Simulation summary

At the LAK + Landauer transport level, substitutional Cl on Co sites at the Σ11 (113)[1-10] STGB in fluorite CoSi2 (2.13 at/nm² of solute) (remark: the same calculation in r2SCAN missed its lab check on pure metals' clean boundaries; the solute changed the boundary's structure) shows an additional specific resistance due to the solute of 1.16 fΩ m², a specific resistance of 3.21 fΩ m², a mean electron reflection probability of 71.9 % and a Landauer conductance per unit area of 0.2237 ×10¹⁵ S/m².
At the r²SCAN + Landauer transport level, C at the Σ27 (115)[1-10] symmetric tilt grain boundary in fcc Cu (interstitial, 1.0 solute atoms/nm²) (remark: this method missed its lab check on pure metals' clean boundaries; may depend on the cell's size; may not be converged; the boundary changed form in its last relaxation) shows an additional specific resistance due to the solute of 0.115 fΩ m², a specific resistance of 0.236 fΩ m², a mean electron reflection probability of 21.0 % and a Landauer conductance per unit area of 0.8914 ×10¹⁵ S/m².